Crystal & Space group & Method & Splitting of the top two valence bands [eV] \\
\hline
Fr₂(NO₂)(NO₃) & #46 & r²SCAN & 0.00 \\
CeThO4 & P4/mmm & r²SCAN & 0.22 \\
C₄H₈AgBF₄S₂ & #2 & r²SCAN+rVV10 & 0.87 \\
Ca₂ZnAs₂ & #72 & r²SCAN & 0.00 \\
RbYMo₂O₈ & #164 & r²SCAN & 0.00 \\
CaLaCuSe₃ & #62 & r²SCAN+rVV10 & 0.15 \\
TlPHSe₃ & #12 & r²SCAN+rVV10 & 0.20 \\
SrMg₂BiSb & #156 & r²SCAN+rVV10 & 0.00 \\
GaRhO₃ & #148 & r²SCAN & 0.00 \\
ZrOSe & #129 & r²SCAN & 0.00 \\
BaTeO₃ & #14 & r²SCAN+rVV10 & 0.00 \\
Li₈SnO₆ & #148 & r²SCAN & 0.00 \\
RbK2Sn2Cl7 & Imm2 & r²SCAN+rVV10 & 0.55 \\
KSr₂AcSe₄ & #10 & r²SCAN+rVV10 & 0.00 \\
C10H7Br5O & P-1 & r²SCAN+rVV10 & 0.09 \\
CaTcO₄Br & #12 & r²SCAN & 0.10 \\
Ba2ZnZrTe5 & Cmc21 & r²SCAN+rVV10 & 0.00 \\
Sr2InO3F & P4/nmm & r²SCAN & 0.00 \\
FrPbF₃ & #161 & r²SCAN & 2.66 \\
C₃H₉AlCl₃P & #11 & r²SCAN+rVV10 & 0.00 \\
Sr₅SnS₆ & #12 & r²SCAN+rVV10 & 0.95 \\
C₂H₆AlCl₃Se & #57 & r²SCAN+rVV10 & 0.00 \\
KTe₂O₆ & #12 & r²SCAN & 0.01 \\
Sc₂(SeO₃)(SeO₄)(TeO₃) & #14 & r²SCAN & 0.00 \\
Cu₄(NH₃)(CN₂)₂ & #186 & r²SCAN & 0.00 \\
Li₂ZnH₄ & #62 & r²SCAN & 0.00 \\
LiBa₂GeH & #11 & r²SCAN+rVV10 & 0.07 \\
NaTl2In3Cl6 & C2/m & r²SCAN+rVV10 & 0.55 \\
RbLi₂BiCl₆ & #148 & r²SCAN+rVV10 & 0.68 \\
AgSc₅S₈ & #216 & r²SCAN & 0.00 \\
La₃BSe₆ & #36 & r²SCAN+rVV10 & 0.09 \\
K₃ScS₃ & #12 & r²SCAN+rVV10 & 0.05 \\